When the (120) surface of CaCr4C4 in I4/m is calculated with DFT (r2SCAN), the γ_surf is 1.83 J m⁻².

We ran DFT (r2SCAN) on a (10-12) slab of V2Mn4Al3 in #164 and found that its work function φ is 4.40 eV.

When WMn3B4 in #6 is calculated with DFT (r2SCAN), the B0 is 255 GPa.

We ran r2SCAN+U on K2Cu3Ge5O14 in #2 and found that its total magnetic moment per atom is 0.00 μB/atom.